First-principles data

At the transition-state theory on r2SCAN+rVV10 level, the reaction C2H4(g) → C2H4* (addition to dangling bonds; one C atom bonds to each site) at an atom of a step's edge and a top atom bonded to it (bare Si and bare C) on otherwise H-covered 4H-SiC(000-1) with bilayer steps (2.62 nm² cell) (remark: this method missed its lab check on barriers) shows a log rate (base 10, s⁻¹ per free site) with the gas at 1 Torr as the initial state, at 1100 °C of 2.6, a log rate (base 10, s⁻¹ per free site) with the gas at 1 Torr as the initial state, at 1350 °C of 2.6 and a log rate (base 10, s⁻¹ per free site) with the gas at 1 Torr as the initial state, at 1600 °C of 2.7. At the scalar-relativistic PBE0 level, the Ne + In system (two neutral atoms in free space) (lowest electronic state found, head-on collision, by centre-of-mass energy) (remark: not checked against measurements) shows an internuclear separation at closest approach for E = 1000 eV of 0.4953 Å and an internuclear separation at closest approach for E = 3000 eV of 0.3257 Å. According to harmonic transition-state theory on optB88-vdW//rev-vdW-DF2, the reaction Mo(NH3)F5* → MoF5* + NH3* on Mo/N-terminated β-Mo2N(001) (remark: the same calculation in rev-vdW-DF2 missed its lab check on barriers; the program warned about an electronic state; a lower minimum than the products' lies just after the saddle) has a log10 of the site-normalized backward rate constant in s⁻¹ at unit coverages, 300 °C of -1.1. At the optB88-vdW//rev-vdW-DF2 level, N2H4* → NH2NH* + H* on Ru(0001) precovered with 9.8 NH/nm² (1.02 nm² cell) (remark: the same calculation in rev-vdW-DF2 missed its lab check on clean surfaces' barriers; the layer rearranges into a higher form than its reference, and a lower one may exist) shows an activation barrier relative to the adsorbed reactant of 1.15 eV, a reverse activation barrier from the separately adsorbed products of 0.63 eV, an apparent activation energy relative to the gas-phase reactant of 0.39 eV and a difference in gas-referenced transition-state energy between the covered and clean surfaces (covered − clean) of 1.17 eV. At the DFT-r2SCAN level, Cl(i) in diamond cubic Si [Fd-3m] (remark: may be far off, from a poor partition) shows a Bader charge on Cl for defect charge state q = +1 of -0.93 e. At the PBEsol on r2SCAN geometries level, Hf on Ti's site at the top of the slip by 1/2[1-10] on (110) in TiN [Fm-3m] (remark: not checked against measurements) shows a ΔE_seg (site adjacent to the fault plane, nearest position, negative = segregation favored) of 0.062 eV and a minimum segregation energy among sites near the fault, negative if attractive of 0.026 eV. According to LAK on r2SCAN geometries, an O atom (neighbours Zn at 1.96 Å (which has 4 O), Ga at 1.99 Å (3 O), Zn at 2.00 Å (4 O), Zn at 2.09 Å (4 O); 3.05 Å from the defect) at an O vacancy (charge 0; the missing O was bonded to 1 In, 1 Ga and 1 Zn; nearest metals Ga at 1.5 Å, Zn at 1.7 Å, In at 2.4 Å, Zn at 3.2 Å and In at 3.7 Å) in non-crystalline In–Ga–Zn oxide with [In]:[Ga]:[Zn] = 5:1:6 (remark: such values missed their lab check; a learned potential made the glass) has a ¹⁷O QCC (C_Q) of -2.10 MHz and an EFG tensor asymmetry of 0.64. At the DFT-r2SCAN level, a Ga atom (bonded to 4 O; 3.40 Å from the defect) at an O vacancy (charge 0; the missing O was bonded to 1 In and 2 Ga; nearest metals In at 1.1 Å, Ga at 1.5 Å, Ga at 3.2 Å, Ga at 3.3 Å and Ga at 3.4 Å) in non-crystalline In–Ga–Zn oxide with [In]:[Ga]:[Zn] = 1:4:1 (remark: such values missed their lab check; a learned potential made the glass; includes a lasting rearrangement of the glass) shows a nuclear quadrupole coupling constant C_Q of ⁷¹Ga of 16.5 MHz and an EFG tensor asymmetry of 0.64. At the rev-vdW-DF2//r2SCAN+rVV10 level, the reaction SnH4(g) + H* → SnH3* + H2(g) (exchange with a surface group; the two bonds swap partners) at a surface Ge atom on H-terminated Ge(111) (1.25 nm² cell) (remark: not checked against measurements) shows a pre-reaction adsorption energy, negative when bound of -0.15 eV and a reaction energy at the most stable site found, from separated reactants to separated products of -0.70 eV. According to rev-vdW-DF2, AlH2Cl/Mo(110) (remark: some starts fell apart, so it may be short-lived) has an adsorption-induced change in zero-point energy of 0.04 eV, a q_Bader(ads) of -0.28 e, an adsorption-induced work function shift Δφ for a surface area of 1.12 nm² per adsorbate of 0.46 eV and a largest harmonic frequency of the adsorbed species of 1486 cm^-1. At the r2SCAN on PBEsol geometries level, nitrogen interstitial at an edge dislocation with Burgers vector b = 1/2⟨111⟩ in cubic W [Im-3m] (Burgers vector 1/2⟨111⟩, line along ⟨112⟩, glide plane (110), one defect per 7.7 Å of line) (remark: this method missed its lab check) shows a binding energy to the dislocation (positive = attractive) of 2.23 eV. According to DFT-r2SCAN, cubic Ta [Im-3m] (remark: not checked against measurements) has an area-normalized bulk ballistic conductance G_bal/A along [110] at 300 K of 1.70 ×10¹⁵ S/m². According to optB88-vdW on rev-vdW-DF2 geometries, an ordered monolayer of the phosphonic acid C4H11O3P (R-PO(OH)2 → RPO3H* + H*, R = butyl, H* on a surface anion) on bare wurtzite ZnO(10-10) (3.98 molecules per nm², 2 per cell) (remark: this kind of calculation missed its lab check; such changes were mostly too negative; a proton has passed between the heads, so the equation gives their average form) has a ΔΦ (vacuum level shift, no band bending) of -0.29 eV. At the DFT-PBEsol level, a single Rh adatom on Rh(111) (remark: the same calculation in r2SCAN+rVV10 missed its lab check on barriers; functionals disagree on its spin) shows a surface migration energy by the hopping mechanism, easiest direction of 0.144 eV. At the ωB97M-V//ωB97X-D3(BJ) level, the gas-phase ion-pair formation e⁻ + FeH(CO)2 → FeH(CO)⁻ + CO⁺ + e⁻ (remark: not checked against measurements; unsure, as CCSD(T) disagrees; a ground state's spin is unsure; spin-contaminated) shows a minimum energy thermochemically required for the reaction at 0 K of 14.03 eV. According to harmonic transition-state theory on rev-vdW-DF2, the reaction SiClI3* → SiClI2* + I* on Ni-terminated δ-Ni2Si(100) (axes b < a < c) (remark: this method missed its lab check on barriers; the saddle has no imaginary mode on a rigid slab; the barrier may be too low, as DFT didn't follow the whole path; the saddle is mainly another motion than the bond's breaking) has a log10(k_1/s⁻¹), forward step, T = 200 °C of 12.3, a log10(k_1/s⁻¹), forward step, T = 300 °C of 12.4, a log10(k_1/s⁻¹), forward step, T = 400 °C of 12.4 and a log10 of the reactive sticking probability at 300 °C of 0.0.